Relaxed structures from a DFT study of CH2CH2I adsorbed on Ir(111) precovered with 2.9 CH2CHCH2 per nm²

They can include metastable forms and reference structures, such as a clean host or a free molecule. Learned potentials proposed many of the starting structures, and made any amorphous part.

A slab (C11H19IIr96), relaxed in rev-vdW-DF2 with the first 64 atoms held:
127
Lattice="10.9144 0 0 -5.4572 9.4522 0 0 0 27.5" pbc="T T F"
Ir 1.364 0.788 6
Ir 4.093 0.788 6
Ir 6.822 0.788 6
Ir 9.55 0.788 6
Ir 0 3.151 6
Ir 2.729 3.151 6
Ir 5.457 3.151 6
Ir 8.186 3.151 6
Ir -1.364 5.514 6
Ir 1.364 5.514 6
Ir 4.093 5.514 6
Ir 6.822 5.514 6
Ir -2.729 7.877 6
Ir 0 7.877 6
Ir 2.729 7.877 6
Ir 5.457 7.877 6
Ir 0 0 8.228
Ir 2.729 0 8.228
Ir 5.457 0 8.228
Ir 8.186 0 8.228
Ir -1.364 2.363 8.228
Ir 1.364 2.363 8.228
Ir 4.093 2.363 8.228
Ir 6.822 2.363 8.228
Ir -2.729 4.726 8.228
Ir 0 4.726 8.228
Ir 2.729 4.726 8.228
Ir 5.457 4.726 8.228
Ir -4.093 7.089 8.228
Ir -1.364 7.089 8.228
Ir 1.364 7.089 8.228
Ir 4.093 7.089 8.228
Ir 0 1.575 10.456
Ir 2.729 1.575 10.456
Ir 5.457 1.575 10.456
Ir 8.186 1.575 10.456
Ir -1.364 3.938 10.456
Ir 1.364 3.938 10.456
Ir 4.093 3.938 10.456
Ir 6.822 3.938 10.456
Ir -2.729 6.301 10.456
Ir 0 6.301 10.456
Ir 2.729 6.301 10.456
Ir 5.457 6.301 10.456
Ir -4.093 8.665 10.456
Ir -1.364 8.665 10.456
Ir 1.364 8.665 10.456
Ir 4.093 8.665 10.456
Ir 1.364 0.788 12.684
Ir 4.093 0.788 12.684
Ir 6.822 0.788 12.684
Ir 9.55 0.788 12.684
Ir 0 3.151 12.684
Ir 2.729 3.151 12.684
Ir 5.457 3.151 12.684
Ir 8.186 3.151 12.684
Ir -1.364 5.514 12.684
Ir 1.364 5.514 12.684
Ir 4.093 5.514 12.684
Ir 6.822 5.514 12.684
Ir -2.729 7.877 12.684
Ir 0 7.877 12.684
Ir 2.729 7.877 12.684
Ir 5.457 7.877 12.684
Ir 2.722 0.008 14.891
Ir 10.91 0.001 14.923
Ir -1.354 2.362 14.908
Ir 1.365 2.366 14.91
Ir 4.105 2.364 14.898
Ir 6.828 2.36 14.926
Ir -2.715 4.728 14.922
Ir 0.007 4.72 14.908
Ir 2.733 4.719 14.925
Ir 5.468 4.721 14.896
Ir -4.088 7.096 14.897
Ir -1.366 7.098 14.931
Ir 1.375 7.078 14.915
Ir 4.091 7.081 14.906
Ir 0.024 9.438 14.935
Ir 2.736 9.434 14.915
Ir 8.217 1.541 17.042
Ir 2.739 1.611 17.034
Ir 5.473 6.288 17.01
Ir 5.511 1.589 17.104
Ir 4.149 3.939 17.149
Ir 1.339 3.951 17.147
Ir -0.019 6.3 17.05
Ir -1.375 8.644 17.089
Ir -4.104 8.679 17.147
Ir 0.028 1.585 17.152
Ir -1.351 3.905 17.151
Ir 6.854 3.947 17.171
Ir -2.748 6.325 17.158
Ir 2.745 6.26 17.168
Ir 1.39 8.632 17.208
Ir 4.104 8.621 17.156
C 0.477 1.132 19.185
C -1.974 3.687 19.179
C 7.625 4.386 19.167
C 3.976 4.49 19.191
C 1.499 4.584 19.179
C 2.768 5.366 19.161
C -3.135 5.873 19.204
C 4.766 8.42 19.177
C -4.822 9.1 19.153
C 1.524 8.747 19.336
I 4.236 0.623 19.404
H 1.375 1.663 19.524
H 8.853 2.627 19.465
H 4.88 5.006 19.544
H 0.629 5.188 19.482
H 4.816 7.366 19.491
H 7.478 0.247 19.587
H 6.885 6.4 19.564
H 2.213 7.935 19.611
H -0.394 1.473 19.77
H 3.835 3.564 19.776
H 1.538 3.662 19.786
H 6.838 3.956 19.812
H -1.197 4.175 19.794
H -2.252 6.21 19.775
H 2.807 6.238 19.838
H -4.038 8.673 19.804
H 4.021 8.952 19.79
H -0.232 7.631 20.04
C 0.307 8.578 20.171
H 0.423 8.851 21.232

A slab (C11H19IIr96), relaxed in rev-vdW-DF2 with the first 64 atoms held:
127
Lattice="10.9144 0 0 -5.4572 9.4522 0 0 0 27.5" pbc="T T F"
Ir 1.364 0.788 6
Ir 4.093 0.788 6
Ir 6.822 0.788 6
Ir 9.55 0.788 6
Ir 0 3.151 6
Ir 2.729 3.151 6
Ir 5.457 3.151 6
Ir 8.186 3.151 6
Ir -1.364 5.514 6
Ir 1.364 5.514 6
Ir 4.093 5.514 6
Ir 6.822 5.514 6
Ir -2.729 7.877 6
Ir 0 7.877 6
Ir 2.729 7.877 6
Ir 5.457 7.877 6
Ir 0 0 8.228
Ir 2.729 0 8.228
Ir 5.457 0 8.228
Ir 8.186 0 8.228
Ir -1.364 2.363 8.228
Ir 1.364 2.363 8.228
Ir 4.093 2.363 8.228
Ir 6.822 2.363 8.228
Ir -2.729 4.726 8.228
Ir 0 4.726 8.228
Ir 2.729 4.726 8.228
Ir 5.457 4.726 8.228
Ir -4.093 7.089 8.228
Ir -1.364 7.089 8.228
Ir 1.364 7.089 8.228
Ir 4.093 7.089 8.228
Ir 0 1.575 10.456
Ir 2.729 1.575 10.456
Ir 5.457 1.575 10.456
Ir 8.186 1.575 10.456
Ir -1.364 3.938 10.456
Ir 1.364 3.938 10.456
Ir 4.093 3.938 10.456
Ir 6.822 3.938 10.456
Ir -2.729 6.301 10.456
Ir 0 6.301 10.456
Ir 2.729 6.301 10.456
Ir 5.457 6.301 10.456
Ir -4.093 8.665 10.456
Ir -1.364 8.665 10.456
Ir 1.364 8.665 10.456
Ir 4.093 8.665 10.456
Ir 1.364 0.788 12.684
Ir 4.093 0.788 12.684
Ir 6.822 0.788 12.684
Ir 9.55 0.788 12.684
Ir 0 3.151 12.684
Ir 2.729 3.151 12.684
Ir 5.457 3.151 12.684
Ir 8.186 3.151 12.684
Ir -1.364 5.514 12.684
Ir 1.364 5.514 12.684
Ir 4.093 5.514 12.684
Ir 6.822 5.514 12.684
Ir -2.729 7.877 12.684
Ir 0 7.877 12.684
Ir 2.729 7.877 12.684
Ir 5.457 7.877 12.684
Ir -0.003 0.006 14.919
Ir 2.721 0.016 14.892
Ir -1.351 2.358 14.911
Ir 1.364 2.369 14.911
Ir 4.102 2.364 14.894
Ir 6.828 2.351 14.922
Ir -2.718 4.713 14.923
Ir -0.003 4.709 14.933
Ir 2.733 4.722 14.918
Ir 5.473 4.71 14.92
Ir -4.095 7.103 14.879
Ir -1.353 7.106 14.907
Ir 1.386 7.084 14.909
Ir 4.095 7.084 14.905
Ir 0.028 9.445 14.928
Ir 2.742 9.444 14.928
Ir 2.736 1.619 17.038
Ir -0.017 6.326 17.044
Ir 5.509 6.302 17.02
Ir 8.224 1.537 17.054
Ir 0.041 1.582 17.15
Ir 5.494 1.58 17.087
Ir 4.135 3.947 17.142
Ir -2.726 6.342 17.054
Ir 2.755 6.275 17.145
Ir -1.377 8.639 17.09
Ir -1.341 3.964 17.196
Ir 1.356 3.962 17.152
Ir 6.824 3.952 17.16
Ir 1.391 8.639 17.213
Ir 4.114 8.62 17.157
Ir -4.094 8.668 17.163
C 2.797 5.427 19.143
C 0.444 1.126 19.192
C 1.537 4.646 19.169
C 3.995 4.55 19.17
C 4.771 8.398 19.18
C -4.827 9.097 19.16
C 8.29 3.246 19.261
C 6.978 3.832 19.289
C -1.42 4.003 19.342
C 1.502 8.74 19.342
I 4.221 0.652 19.395
H 8.368 2.149 19.359
H 4.896 5.085 19.493
H 0.678 5.262 19.467
H 4.846 7.342 19.48
H 7.474 0.224 19.611
H 1.32 1.679 19.555
H 2.176 7.914 19.612
H 6.187 3.179 19.668
H -0.55 3.486 19.743
H 6.948 4.846 19.709
H -1.535 5.035 19.694
H -0.448 1.424 19.771
H 3.866 3.639 19.783
H 1.586 3.735 19.795
H 2.842 6.298 19.822
H -4.042 8.68 19.817
H 4.017 8.908 19.801
H -0.272 7.65 20.043
C 0.281 8.588 20.174
H 0.395 8.866 21.233

A slab (C11H19IIr96), relaxed in rev-vdW-DF2 with the first 64 atoms held:
127
Lattice="10.9144 0 0 -5.4572 9.4522 0 0 0 27.5" pbc="T T F"
Ir 1.364 0.788 6
Ir 4.093 0.788 6
Ir 6.822 0.788 6
Ir 9.55 0.788 6
Ir 0 3.151 6
Ir 2.729 3.151 6
Ir 5.457 3.151 6
Ir 8.186 3.151 6
Ir -1.364 5.514 6
Ir 1.364 5.514 6
Ir 4.093 5.514 6
Ir 6.822 5.514 6
Ir -2.729 7.877 6
Ir 0 7.877 6
Ir 2.729 7.877 6
Ir 5.457 7.877 6
Ir 0 0 8.228
Ir 2.729 0 8.228
Ir 5.457 0 8.228
Ir 8.186 0 8.228
Ir -1.364 2.363 8.228
Ir 1.364 2.363 8.228
Ir 4.093 2.363 8.228
Ir 6.822 2.363 8.228
Ir -2.729 4.726 8.228
Ir 0 4.726 8.228
Ir 2.729 4.726 8.228
Ir 5.457 4.726 8.228
Ir -4.093 7.089 8.228
Ir -1.364 7.089 8.228
Ir 1.364 7.089 8.228
Ir 4.093 7.089 8.228
Ir 0 1.575 10.456
Ir 2.729 1.575 10.456
Ir 5.457 1.575 10.456
Ir 8.186 1.575 10.456
Ir -1.364 3.938 10.456
Ir 1.364 3.938 10.456
Ir 4.093 3.938 10.456
Ir 6.822 3.938 10.456
Ir -2.729 6.301 10.456
Ir 0 6.301 10.456
Ir 2.729 6.301 10.456
Ir 5.457 6.301 10.456
Ir -4.093 8.665 10.456
Ir -1.364 8.665 10.456
Ir 1.364 8.665 10.456
Ir 4.093 8.665 10.456
Ir 1.364 0.788 12.684
Ir 4.093 0.788 12.684
Ir 6.822 0.788 12.684
Ir 9.55 0.788 12.684
Ir 0 3.151 12.684
Ir 2.729 3.151 12.684
Ir 5.457 3.151 12.684
Ir 8.186 3.151 12.684
Ir -1.364 5.514 12.684
Ir 1.364 5.514 12.684
Ir 4.093 5.514 12.684
Ir 6.822 5.514 12.684
Ir -2.729 7.877 12.684
Ir 0 7.877 12.684
Ir 2.729 7.877 12.684
Ir 5.457 7.877 12.684
Ir 8.191 0 14.923
Ir -1.364 2.366 14.91
Ir 1.374 2.366 14.889
Ir 4.116 2.362 14.888
Ir 6.835 2.363 14.905
Ir -2.724 4.725 14.911
Ir 0.006 4.721 14.924
Ir 2.742 4.723 14.895
Ir 5.473 4.731 14.928
Ir -1.36 7.087 14.925
Ir 1.361 7.082 14.906
Ir 4.104 7.091 14.898
Ir 6.817 7.096 14.924
Ir -2.729 9.435 14.945
Ir 0.013 9.44 14.907
Ir 5.457 9.449 14.908
Ir 0.044 1.605 17.033
Ir 5.477 1.553 17.036
Ir 2.738 6.292 17.011
Ir 2.743 1.602 17.058
Ir 8.227 1.588 17.141
Ir -1.383 3.952 17.147
Ir -2.755 6.299 17.05
Ir 1.373 8.629 17.15
Ir -1.36 8.656 17.141
Ir 4.08 8.671 17.145
Ir 1.421 3.929 17.161
Ir 4.117 3.924 17.169
Ir 6.837 3.898 17.15
Ir 0.012 6.266 17.171
Ir 5.432 6.314 17.159
Ir -4.104 8.679 17.22
C 3.356 9.107 19.142
C 8.771 1.145 19.154
C 6.209 3.664 19.175
C 4.876 4.333 19.16
C 1.252 4.513 19.2
C -1.22 4.559 19.184
C 0.031 5.37 19.166
C 5.007 5.821 19.194
C 1.994 8.511 19.18
C -4.267 8.789 19.337
H 9.74 1.593 19.431
H 6.148 2.603 19.463
H 2.152 5.045 19.54
H -2.104 5.133 19.497
H 4.1 6.335 19.544
H 1.97 7.474 19.548
H 1.069 0.394 19.625
H 5.714 8.269 19.584
H 7.974 1.581 19.785
H -1.151 3.632 19.779
H 1.133 3.579 19.777
H 4.1 3.888 19.808
H 6.971 4.171 19.794
H 5.876 6.157 19.785
H 0.043 6.266 19.813
H 4.079 8.645 19.834
I -1.286 9.044 19.787
H 1.309 9.124 19.788
H -3.05 7.08 19.963
C -3.224 8.141 20.19
H -3.372 8.291 21.271

A slab (C11H19IIr96), relaxed in rev-vdW-DF2 with the first 64 atoms held:
127
Lattice="10.9144 0 0 -5.4572 9.4522 0 0 0 27.5" pbc="T T F"
Ir 1.364 0.788 6
Ir 4.093 0.788 6
Ir 6.822 0.788 6
Ir 9.55 0.788 6
Ir 0 3.151 6
Ir 2.729 3.151 6
Ir 5.457 3.151 6
Ir 8.186 3.151 6
Ir -1.364 5.514 6
Ir 1.364 5.514 6
Ir 4.093 5.514 6
Ir 6.822 5.514 6
Ir -2.729 7.877 6
Ir 0 7.877 6
Ir 2.729 7.877 6
Ir 5.457 7.877 6
Ir 0 0 8.228
Ir 2.729 0 8.228
Ir 5.457 0 8.228
Ir 8.186 0 8.228
Ir -1.364 2.363 8.228
Ir 1.364 2.363 8.228
Ir 4.093 2.363 8.228
Ir 6.822 2.363 8.228
Ir -2.729 4.726 8.228
Ir 0 4.726 8.228
Ir 2.729 4.726 8.228
Ir 5.457 4.726 8.228
Ir -4.093 7.089 8.228
Ir -1.364 7.089 8.228
Ir 1.364 7.089 8.228
Ir 4.093 7.089 8.228
Ir 0 1.575 10.456
Ir 2.729 1.575 10.456
Ir 5.457 1.575 10.456
Ir 8.186 1.575 10.456
Ir -1.364 3.938 10.456
Ir 1.364 3.938 10.456
Ir 4.093 3.938 10.456
Ir 6.822 3.938 10.456
Ir -2.729 6.301 10.456
Ir 0 6.301 10.456
Ir 2.729 6.301 10.456
Ir 5.457 6.301 10.456
Ir -4.093 8.665 10.456
Ir -1.364 8.665 10.456
Ir 1.364 8.665 10.456
Ir 4.093 8.665 10.456
Ir 1.364 0.788 12.684
Ir 4.093 0.788 12.684
Ir 6.822 0.788 12.684
Ir 9.55 0.788 12.684
Ir 0 3.151 12.684
Ir 2.729 3.151 12.684
Ir 5.457 3.151 12.684
Ir 8.186 3.151 12.684
Ir -1.364 5.514 12.684
Ir 1.364 5.514 12.684
Ir 4.093 5.514 12.684
Ir 6.822 5.514 12.684
Ir -2.729 7.877 12.684
Ir 0 7.877 12.684
Ir 2.729 7.877 12.684
Ir 5.457 7.877 12.684
Ir 0.018 0.005 14.914
Ir 2.719 0.002 14.936
Ir 8.202 0.006 14.916
Ir 6.825 2.35 14.907
Ir -1.354 2.353 14.922
Ir 1.372 2.352 14.905
Ir 4.105 2.359 14.921
Ir -0.006 4.718 14.91
Ir 2.734 4.722 14.888
Ir 5.457 4.73 14.919
Ir 8.189 4.706 14.882
Ir -4.092 7.095 14.926
Ir -1.361 7.087 14.887
Ir 1.357 7.079 14.924
Ir 4.108 7.1 14.888
Ir 0.021 9.448 14.923
Ir 6.819 3.941 17.036
Ir 1.378 3.964 17.03
Ir -2.7 6.254 17.041
Ir 2.745 6.286 17.042
Ir -1.357 8.632 17.033
Ir 4.11 8.69 17.04
Ir 5.463 1.541 17.142
Ir 0.05 1.595 17.149
Ir 4.077 3.972 17.143
Ir 1.377 8.644 17.13
Ir 2.756 1.613 17.172
Ir 8.165 1.593 17.157
Ir -1.366 3.921 17.173
Ir -0.018 6.286 17.22
Ir 5.474 6.286 17.15
Ir -4.056 8.652 17.273
C 4.836 1.339 19.173
C 3.546 2.081 19.164
C -0.122 2.175 19.188
C 8.316 2.241 19.182
C -1.341 3.04 19.159
C 3.757 3.558 19.198
C -0.3 6.444 19.324
C 5.601 6.538 19.258
C 5.887 7.974 19.296
C -3.727 8.54 19.404
H 4.724 0.283 19.464
H 0.776 2.714 19.525
H 7.438 2.834 19.481
H -0.907 7.34 19.536
H 5.036 8.636 19.491
H 2.889 4.113 19.58
H -0.909 5.581 19.633
H 4.668 3.862 19.741
H 6.412 5.911 19.653
H 4.631 6.277 19.701
H -2.906 7.865 19.667
I 2.046 8.296 19.726
H 1.812 0.089 19.828
H -0.252 1.26 19.794
H 8.387 1.355 19.838
H 2.755 1.705 19.837
H 5.628 1.804 19.787
H -1.328 3.901 19.851
H 1.629 5.65 20.014
C 0.916 6.462 20.196
H 0.703 6.573 21.271

A slab (C11H19IIr96), relaxed in rev-vdW-DF2 with the first 64 atoms held:
127
Lattice="10.9144 0 0 -5.4572 9.4522 0 0 0 27.5" pbc="T T F"
Ir 1.364 0.788 6
Ir 4.093 0.788 6
Ir 6.822 0.788 6
Ir 9.55 0.788 6
Ir 0 3.151 6
Ir 2.729 3.151 6
Ir 5.457 3.151 6
Ir 8.186 3.151 6
Ir -1.364 5.514 6
Ir 1.364 5.514 6
Ir 4.093 5.514 6
Ir 6.822 5.514 6
Ir -2.729 7.877 6
Ir 0 7.877 6
Ir 2.729 7.877 6
Ir 5.457 7.877 6
Ir 0 0 8.228
Ir 2.729 0 8.228
Ir 5.457 0 8.228
Ir 8.186 0 8.228
Ir -1.364 2.363 8.228
Ir 1.364 2.363 8.228
Ir 4.093 2.363 8.228
Ir 6.822 2.363 8.228
Ir -2.729 4.726 8.228
Ir 0 4.726 8.228
Ir 2.729 4.726 8.228
Ir 5.457 4.726 8.228
Ir -4.093 7.089 8.228
Ir -1.364 7.089 8.228
Ir 1.364 7.089 8.228
Ir 4.093 7.089 8.228
Ir 0 1.575 10.456
Ir 2.729 1.575 10.456
Ir 5.457 1.575 10.456
Ir 8.186 1.575 10.456
Ir -1.364 3.938 10.456
Ir 1.364 3.938 10.456
Ir 4.093 3.938 10.456
Ir 6.822 3.938 10.456
Ir -2.729 6.301 10.456
Ir 0 6.301 10.456
Ir 2.729 6.301 10.456
Ir 5.457 6.301 10.456
Ir -4.093 8.665 10.456
Ir -1.364 8.665 10.456
Ir 1.364 8.665 10.456
Ir 4.093 8.665 10.456
Ir 1.364 0.788 12.684
Ir 4.093 0.788 12.684
Ir 6.822 0.788 12.684
Ir 9.55 0.788 12.684
Ir 0 3.151 12.684
Ir 2.729 3.151 12.684
Ir 5.457 3.151 12.684
Ir 8.186 3.151 12.684
Ir -1.364 5.514 12.684
Ir 1.364 5.514 12.684
Ir 4.093 5.514 12.684
Ir 6.822 5.514 12.684
Ir -2.729 7.877 12.684
Ir 0 7.877 12.684
Ir 2.729 7.877 12.684
Ir 5.457 7.877 12.684
Ir 5.466 0.003 14.904
Ir 1.36 2.348 14.922
Ir -1.356 2.382 14.932
Ir 4.096 2.356 14.922
Ir 6.834 2.362 14.922
Ir -2.716 4.741 14.912
Ir 0.001 4.742 14.913
Ir 2.734 4.721 14.902
Ir 5.457 4.721 14.911
Ir -1.355 7.092 14.905
Ir 1.375 7.088 14.925
Ir 4.1 7.071 14.906
Ir 6.827 7.077 14.927
Ir -2.732 9.446 14.909
Ir 2.73 9.445 14.901
Ir 5.459 9.43 14.893
Ir 1.353 3.928 17.034
Ir 6.84 3.976 17.039
Ir 4.068 8.632 17.038
Ir -1.357 8.704 17.028
Ir 0.025 1.567 17.088
Ir 8.171 1.6 17.089
Ir 1.344 8.687 17.144
Ir 2.707 1.575 17.158
Ir 5.495 1.599 17.152
Ir 4.09 3.912 17.176
Ir -1.353 3.962 17.214
Ir -2.682 6.335 17.158
Ir 0.029 6.326 17.163
Ir 2.742 6.253 17.153
Ir 5.434 6.298 17.16
Ir -4.098 8.638 17.154
C 2.92 2.121 19.204
C 5.387 2.236 19.183
C 4.117 3.018 19.171
C 2.129 6.088 19.186
C 0.8 6.767 19.158
C 5.635 6.871 19.202
C -2.822 7.022 19.178
C -4.098 7.788 19.159
C 0.925 8.254 19.181
C -1.577 4.022 19.344
I 9.589 0.959 19.385
H 6.264 2.832 19.479
H 2.069 5.037 19.507
H -1.954 7.633 19.471
H 0.006 8.758 19.511
H 2.011 2.621 19.564
H 8.256 4.034 19.556
H -1.176 5.012 19.603
H 4.719 7.351 19.565
H 3.079 1.185 19.768
H 5.346 1.315 19.792
H 4.082 3.912 19.821
H 5.818 5.939 19.766
H -2.87 6.117 19.804
H 0.033 6.352 19.837
H 2.889 6.614 19.789
H 1.777 8.621 19.781
H -4.144 8.681 19.808
C -0.902 3.042 20.225
H 0.194 3.064 20.214
H -1.302 2.969 21.247

A slab (C9H15Ir96), relaxed in rev-vdW-DF2 with the first 64 atoms held:
120
Lattice="10.9144 0 0 -5.4572 9.4522 0 0 0 27.5" pbc="T T F"
Ir 1.364 0.788 6
Ir 4.093 0.788 6
Ir 6.822 0.788 6
Ir 9.55 0.788 6
Ir 0 3.151 6
Ir 2.729 3.151 6
Ir 5.457 3.151 6
Ir 8.186 3.151 6
Ir -1.364 5.514 6
Ir 1.364 5.514 6
Ir 4.093 5.514 6
Ir 6.822 5.514 6
Ir -2.729 7.877 6
Ir 0 7.877 6
Ir 2.729 7.877 6
Ir 5.457 7.877 6
Ir 0 0 8.228
Ir 2.729 0 8.228
Ir 5.457 0 8.228
Ir 8.186 0 8.228
Ir -1.364 2.363 8.228
Ir 1.364 2.363 8.228
Ir 4.093 2.363 8.228
Ir 6.822 2.363 8.228
Ir -2.729 4.726 8.228
Ir 0 4.726 8.228
Ir 2.729 4.726 8.228
Ir 5.457 4.726 8.228
Ir -4.093 7.089 8.228
Ir -1.364 7.089 8.228
Ir 1.364 7.089 8.228
Ir 4.093 7.089 8.228
Ir 0 1.575 10.456
Ir 2.729 1.575 10.456
Ir 5.457 1.575 10.456
Ir 8.186 1.575 10.456
Ir -1.364 3.938 10.456
Ir 1.364 3.938 10.456
Ir 4.093 3.938 10.456
Ir 6.822 3.938 10.456
Ir -2.729 6.301 10.456
Ir 0 6.301 10.456
Ir 2.729 6.301 10.456
Ir 5.457 6.301 10.456
Ir -4.093 8.665 10.456
Ir -1.364 8.665 10.456
Ir 1.364 8.665 10.456
Ir 4.093 8.665 10.456
Ir 1.364 0.788 12.684
Ir 4.093 0.788 12.684
Ir 6.822 0.788 12.684
Ir 9.55 0.788 12.684
Ir 0 3.151 12.684
Ir 2.729 3.151 12.684
Ir 5.457 3.151 12.684
Ir 8.186 3.151 12.684
Ir -1.364 5.514 12.684
Ir 1.364 5.514 12.684
Ir 4.093 5.514 12.684
Ir 6.822 5.514 12.684
Ir -2.729 7.877 12.684
Ir 0 7.877 12.684
Ir 2.729 7.877 12.684
Ir 5.457 7.877 12.684
Ir 0.003 0 14.931
Ir 2.72 0.003 14.893
Ir -1.35 2.363 14.914
Ir 1.368 2.364 14.92
Ir 4.101 2.371 14.898
Ir 6.845 2.372 14.9
Ir -2.717 4.726 14.932
Ir 0.006 4.713 14.913
Ir 2.735 4.715 14.932
Ir 5.468 4.721 14.903
Ir -4.088 7.093 14.903
Ir -1.37 7.076 14.904
Ir 1.371 7.066 14.895
Ir 4.095 7.08 14.911
Ir 0.008 9.447 14.909
Ir 2.745 9.445 14.899
Ir 2.782 1.58 17.048
Ir 5.469 6.293 17.019
Ir 8.194 1.529 17.051
Ir 5.482 1.56 17.075
Ir -1.353 3.897 17.149
Ir -0.019 6.32 17.051
Ir 1.365 8.646 17.071
Ir -1.354 8.676 17.075
Ir 0.04 1.583 17.153
Ir 4.147 3.926 17.169
Ir 6.847 3.932 17.176
Ir 1.342 3.953 17.151
Ir -2.74 6.334 17.166
Ir 2.728 6.284 17.178
Ir 4.078 8.626 17.171
Ir -4.087 8.677 17.174
C 0.536 1.142 19.183
C -1.972 3.687 19.18
C 7.627 4.383 19.169
C 3.963 4.518 19.206
C 1.486 4.592 19.185
C 2.747 5.383 19.17
C -3.147 5.868 19.206
C 4.703 8.477 19.203
C -4.859 9.107 19.171
H 1.49 1.604 19.479
H 8.86 2.629 19.472
H 0.613 5.189 19.486
H 4.713 7.433 19.546
H 4.864 5.043 19.553
H 6.866 6.386 19.561
H -0.289 1.561 19.783
H 3.833 3.582 19.775
H 1.535 3.665 19.782
H 6.837 3.944 19.804
H -1.194 4.184 19.785
H -2.267 6.222 19.769
H 2.764 6.286 19.805
H -4.083 8.645 19.806
H 3.954 9.049 19.776
